Q: What does r²SCAN+D3(BJ)-ATM give for ZrHf₂O₆ (zirconium hafnium oxide) in Cm (remark: doubtful: it includes the strain energy of another functional's geometry)?
A: The ΔE_f is -3.64 eV atom⁻¹.

Q: What does r²SCAN+rVV10 give for Hf₂SnZrSe₈ (hafnium tin zirconium selenide) in P3m1?
A: The ΔE_f is -1.28 eV atom⁻¹.

Q: What does r2SCAN give for Cu3Ge in Pm-3m?
A: The ΔE_f is 0.03 eV atom⁻¹.

Q: What does LDA give for Ni₅ZnAl₂ intermetallic in Cmmm (remark: doubtful: it includes the strain energy of another functional's geometry)?
A: The ΔE_f is -0.50 eV atom⁻¹.

Q: What does LDA give for Ta2GaB in P63/mmc?
A: The ΔE_f is -0.51 eV atom⁻¹.

Q: What does PET-OMAD-S (machine-learned potential) give for Ge3Sn6C in R3m?
A: The ΔE_f is 0.34 eV atom⁻¹.

Task: estimate the PBEsol result for AlB₂N₂P in I4̄m2.
Answer: ΔE_f -0.68 eV atom⁻¹

Q: What does HSE06 give for A15 Nb₃Sb (remark: doubtful: it includes the strain energy of another functional's geometry)?
A: The ΔE_f is -0.45 eV atom⁻¹.

Task: estimate the PET-OMat-S (machine-learned potential) result for Ca₂C₃ (calcium carbide) in Pnnm.
Answer: ΔE_f -0.19 eV atom⁻¹

Task: estimate the PBEsol result for ZnPtAs (zinc platinum arsenide) in F4̄3m.
Answer: ΔE_f -0.32 eV atom⁻¹

Task: estimate the optB88-vdW result for Ag2ZnBr4 in I-4.
Answer: ΔE_f -0.83 eV atom⁻¹

Q: What does optB88-vdW give for TiIrPtNi intermetallic in Pmmm?
A: The ΔE_f is -0.72 eV atom⁻¹.

Q: What does PBEsol give for Sc₂AsSe in P6₃/mmc?
A: The ΔE_f is -1.61 eV atom⁻¹.

Q: What does HSE06 give for InCd₂LiTeSe₃ in Cm?
A: The ΔE_f is -0.83 eV atom⁻¹.

Q: What does RPA@r²SCAN give for AgO in P42/mmc (remark: doubtful: it includes the strain energy of another functional's geometry)?
A: The ΔE_f is -0.01 eV atom⁻¹.
In experiments on AgO (P21/c), the formation enthalpy is -12.15 kJ/mol (298 K).

Q: What does rev-vdW-DF2 give for MgCa₂AsSb in Cmc2₁ (remark: doubtful: it includes the strain energy of another functional's geometry)?
A: The ΔE_f is -1.02 eV atom⁻¹.

Q: What does SCAN give for GaAlSb2 in C2/m (remark: doubtful: it includes the strain energy of another functional's geometry)?
A: The ΔE_f is -0.07 eV atom⁻¹.

Q: What does LDA give for Hg₂Cd₂Se₃Te in Pm?
A: The ΔE_f is -0.32 eV atom⁻¹.

Q: What does optB88-vdW give for Ru₂Ir₂Co intermetallic in Immm (remark: doubtful: it includes the strain energy of another functional's geometry)?
A: The ΔE_f is 0.04 eV atom⁻¹.

Q: What does WC give for CaLa2SnO in P4/mmm (remark: doubtful: it includes the strain energy of another functional's geometry)?
A: The ΔE_f is -1.66 eV atom⁻¹.

Q: What does r2SCAN give for NiCuIn₄ intermetallic in P4/mmm?
A: The ΔE_f is -0.13 eV atom⁻¹.

Q: What does r²SCAN+rVV10 give for HfTi₂NbN₄ (hafnium titanium niobium nitride) in Pmm2 (remark: doubtful: it includes the strain energy of another functional's geometry)?
A: The ΔE_f is -1.77 eV atom⁻¹.

Q: What does RPA@r²SCAN give for NbAl intermetallic in P2₁/m?
A: The ΔE_f is -0.32 eV atom⁻¹.

Task: estimate the PBEsol result for CaF2-type FeSi₂.
Answer: ΔE_f -0.38 eV atom⁻¹
In experiments on FeSi2 (Cmce), the formation enthalpy is -18.6 kcal/mol (298 K).